Computed values

According to DFT-r2SCAN, the (0001) Mn surface in P63/mmc (thickness t = 5.9 Å) has a surface energy of 3.08 J/m2.
At the SCAN+rVV10 level, BeAg2SnTe4 in I-42m (remark: doubtful: the average over energy may be far from the value at the Fermi level itself, and can even change the other way) shows a density of states within about 0.4 eV of the Fermi level of 0.217 states/eV per atom.
At the SevenNet-l3i5 (machine-learned potential) level, the (110) RhCoAl2 surface in Fm-3m (thickness t = 12.3 Å) shows a surface energy of 1.66 J/m2.
At the DFT-HSE06 level, the (100) Rb2CuAuCl6 surface in I4/mmm (thickness t = 10.5 Å) shows an electron affinity of 4.99 eV.
At the DFT-r2SCAN level, Cd(In) in BaAu2InBi in I-4m2 (1/5 substitution) shows a density of states within about 0.4 eV of the Fermi level of 0.447 states/eV per atom.
At the DFT-r2SCAN level, a (110) slab of Ta5W4Ru (~9 Å thick, outermost Ru replaced by Co) shows a work function of 4.79 eV.
According to r²SCAN+SOC, the (110) surface of BaY4In5 in P4/mmm (8.0 Å film) has a density of states within about 0.2 eV of the Fermi level of 0.825 states/eV per atom.
According to DFT-HSE06, the (010) surface of La2CoMnO6 in P21/c (8.1 Å film) has an electron affinity of 4.12 eV.
According to DFT-r2SCAN, the (100) HfNb2N surface in P4/nmm (thickness t = 4.9 Å) has a mean distance to the nearest neighbour of 2.251 Å, a distance between the film's outermost nuclei of 3.161 Å and a shortest distance between two atoms of 2.003 Å.
According to DFT-r2SCAN, Ge3Si4C3 in Cm has a lattice constant a of 11.55 Å, a lattice constant b of 3.401 Å and a lattice constant c of 8.658 Å.
At the DFT-HSE06 level, Zr(La) (14-fold site) in ordered LaIn1.5Al0.5 in Fmmm (1/12 substitution) shows a density of states within about 0.4 eV of the Fermi level of 0.385 states/eV per atom.
According to DFT-HSE06, Ba2Cu6P3 in P-62m has a density of states within about 0.4 eV of the Fermi level of 0.134 states/eV per atom.